{"formula": "amorphous Ta2O5 with 4.7 OH/nm²", "case": "reaction O-H* + MoO2Cl2 → O-MoOCl2(OH)* at a full inhibitor layer of trimethoxy(propyl)silane (bound by Si(nPr)(OMe)3 + H* → SiC5H13O2* + CH4O; 1.6 per nm²), surface cell area 1.27 nm²", "xc": "r²SCAN+rVV10", "remark": "one patch of a glass that a learned potential made; the slab has a lower form", "partial charge of the reacting H atom at the transition state from Bader analysis [e]": 0.63, "partial charge of the reacting Mo atom at the transition state from Bader analysis [e]": 2.60}
{"formula": "amorphous Si3N4 with 4.3 NH2 and 4.3 NH per nm²", "case": "reaction [C4H10N]H* + HfCp(NMe2)3 → [C4H10N]Hf(C5H5)(NMe2)2* + HNMe2 (HfCp(NMe2)3 = (cyclopentadienyl)tris(dimethylamido)hafnium) at a full inhibitor layer of butylamine (bound by BuNH2 → C4H11N*; 1.7 per nm²), 1.16 nm² cell", "xc": "r²SCAN+rVV10", "remark": "an unconfirmed saddle; one patch of a glass that a learned potential made; other bonds change too; the slab has a lower form", "partial charge of the reacting H atom at the transition state from Bader analysis [e]": 0.48, "partial charge of the reacting Hf atom at the transition state from Bader analysis [e]": 2.40}
{"formula": "clean Ru(0001)", "case": "reaction HCOOH → O2CH* + H* (by O-H scission), surface cell area 1.01 nm²", "xc": "r²SCAN+rVV10", "partial charge of the reacting H atom at the transition state from Bader analysis [e]": 0.09}
{"formula": "amorphous TiO2 with 4.1 OH/nm²", "case": "reaction [C5H5N]H* + Ru(EtCp)2 → [C5H5N]Ru(EtCp)* + EtCpH (Ru(EtCp)2 = bis(ethylcyclopentadienyl)ruthenium) at a full inhibitor layer of pyridine (bound by pyridine + H* → C5H6N*; 1.4 per nm²), less one molecule per cell,, surface cell area 1.46 nm²", "xc": "r²SCAN+rVV10", "remark": "one patch of a glass that a learned potential made", "partial charge of the reacting H atom at the transition state from Bader analysis [e]": 0.05, "partial charge of the reacting N atom at the transition state from Bader analysis [e]": -1.28, "partial charge of the reacting Ru atom at the transition state from Bader analysis [e]": 0.73, "partial charge of the reacting C atom at the transition state from Bader analysis [e]": -0.04}
{"formula": "amorphous SiO2 with 4.1 OH/nm²", "case": "reaction O-H* + O-Ru(EtCp)* → (O)2Ru* + EtCpH (later ligand exchange; following O-H* + Ru(EtCp)(dmpd) → O-Ru(EtCp)* + Hdmpd; the grafted Ru is bonded to one O and one OH of the surface; dmpd = 2,4-dimethylpentadienyl), 1.45 nm² supercell", "xc": "r²SCAN+rVV10", "remark": "one patch of a glass that a learned potential made", "QTAIM (Bader) charge of the reacting H atom at the transition state [e]": 0.22, "QTAIM (Bader) charge of the reacting O atom at the transition state [e]": -1.38, "QTAIM (Bader) charge of the reacting Ru atom at the transition state [e]": 0.94}
{"formula": "amorphous HfO2 with 6.7 OH per nm²", "case": "reaction [C6H5N]H* + Hf(NEtMe)4 → [C6H5N]Hf(NEtMe)3* + HNEtMe (Hf(NEtMe)4 = tetrakis(ethylmethylamido)hafnium) at a full inhibitor layer of aniline (bound by aniline + OH* → C6H6N* + H2O; 4.2 per nm²), less one molecule per cell,, 1.19 nm² cell", "xc": "r²SCAN+rVV10", "remark": "one patch of a glass that a learned potential made", "partial charge of the reacting H atom at the transition state from Bader analysis [e]": 0.48, "partial charge of the reacting Hf atom at the transition state from Bader analysis [e]": 2.38}
{"formula": "clean Pt(111)", "case": "reaction [C6H6N]H* + Hf(NMe2)4 → [C6H6N]Hf(NMe2)3* + HNMe2 (Hf(NMe2)4 = tetrakis(dimethylamido)hafnium) at a full inhibitor layer of aniline (bound by aniline → aniline*; 1.8 per nm²), surface cell area 1.67 nm²", "xc": "r²SCAN+rVV10", "partial charge of the reacting H atom at the transition state from Bader analysis [e]": 0.50, "partial charge of the reacting Hf atom at the transition state from Bader analysis [e]": 2.43}
{"formula": "bare Mo(110)", "case": "reaction benzotriazole → C6H4N3* + H* (by N-H scission), 1.12 nm² cell", "xc": "r²SCAN+rVV10", "partial charge of the reacting H atom at the transition state from Bader analysis [e]": 0.07}
{"formula": "hydroxylated monoclinic ZrO2(-111), with 4.5 bridging OH per nm²", "case": "reaction O-H* + WF6 → O-WF5* + HF (first ligand exchange), cell area 1.33 nm²", "xc": "r²SCAN+rVV10", "remark": "other bonds change too; charges from the smooth valence density", "Bader charge QB (reacting H, TS) [e]": 0.70, "Bader charge QB (reacting W, TS) [e]": 3.29, "Bader charge QB (reacting F, TS) [e]": -0.70}
{"formula": "H-covered 4H-SiC(000-1)", "case": "reaction CH3(g) + H* → CH4(g) (abstraction by a radical) at a surface C atom, 0.98 nm² cell", "xc": "r²SCAN+rVV10", "QTAIM (Bader) charge of the reacting H atom at the transition state [e]": 0.15}
{"formula": "hydroxylated α-Al2O3(0001), with 15.3 bridging OH per nm²", "case": "reaction O-H* + Ir(acac)3 → O-Ir(acac)2* + Hacac (first ligand exchange), 1.37 nm² cell", "xc": "r²SCAN+rVV10", "remark": "crowded by its periodic images", "QTAIM (Bader) charge of the reacting H atom at the transition state [e]": 0.68, "QTAIM (Bader) charge of the reacting Ir atom at the transition state [e]": 1.64}
{"formula": "TiN(111), with a full layer of O in the places of the next N, and H on one O in three", "case": "reaction O-H* + Hf(NO3)4 → O-Hf(NO3)3* + HNO3, 0.93 nm² cell", "xc": "r²SCAN+rVV10", "partial charge of the reacting H atom at the transition state from Bader analysis [e]": 0.65, "partial charge of the reacting Hf atom at the transition state from Bader analysis [e]": 2.71}
{"formula": "hydroxylated β-Ga2O3(010), with 5.8 terminal OH and 5.8 bridging OH per nm²", "case": "reaction O-H* + InEt3 → O-InEt2* + C2H6 (first ligand exchange), 1.37 nm² cell", "xc": "r²SCAN+rVV10", "QTAIM (Bader) charge of the reacting H atom at the transition state [e]": 0.47, "QTAIM (Bader) charge of the reacting In atom at the transition state [e]": 1.35, "QTAIM (Bader) charge of the reacting C atom at the transition state [e]": -0.39}
{"formula": "amorphous InGaZnO4 with 6.9 OH per nm²", "case": "reaction O-H* + TiCl4 → O-TiCl3* + HCl (first ligand exchange), 1.16 nm² cell", "xc": "r²SCAN+rVV10", "remark": "one patch of a glass that a learned potential made; other bonds change too", "QTAIM (Bader) charge of the reacting H atom at the transition state [e]": 0.43, "QTAIM (Bader) charge of the reacting Ti atom at the transition state [e]": 2.19, "QTAIM (Bader) charge of the reacting Cl atom at the transition state [e]": -0.47}
{"formula": "clean Cu(111)", "case": "reaction AcOH → OAc* + H* (by O-H scission; AcOH = acetic acid), surface cell area 0.88 nm²", "xc": "r²SCAN+rVV10", "partial charge of the reacting H atom at the transition state from Bader analysis [e]": 0.04}
{"formula": "hexagonal La2O3(0001) hydroxylated to 10.0 OH/nm²", "case": "reaction O-H* + AlMe2Cl → O-AlMeCl* + CH4 (first ligand exchange), 1.20 nm² supercell", "xc": "r²SCAN+rVV10", "QTAIM (Bader) charge of the reacting H atom at the transition state [e]": 0.50, "QTAIM (Bader) charge of the reacting Al atom at the transition state [e]": 2.48, "QTAIM (Bader) charge of the reacting C atom at the transition state [e]": -0.55}